First-principles data

- AlB2-type CrB2 [P6/mmm], (10-11) surface, 5.8 Å film: r2SCAN meta-GGA (remark: doubtful: it includes the strain energy of another functional's geometry) surface energy 1.88 J/m2
- trigonal TaMoS3Se [P-3m1], neutral sulfur-site vacancy (site 1 of 3), supercell size: 36 atoms, reference: pure elements: PET-OMat-S (machine-learned potential) (remark: doubtful: it includes the strain energy of another functional's geometry) defect formation energy 2.94 eV